First-principles data

We ran PBE on orthorhombic cobalt zinc telluride CoZn₂Te₃ (space group Imm2) and found that its magnetization M is 0.43 μB per atom.